Calculated properties

- a-Si0.95Ba0.05O1.95: r2SCAN+rVV10 (remark: a learned potential made the glass) specific heat capacity in the harmonic approximation at 500 K 0.893 J/(g K), specific heat capacity in the harmonic approximation at 600 K 0.952 J/(g K)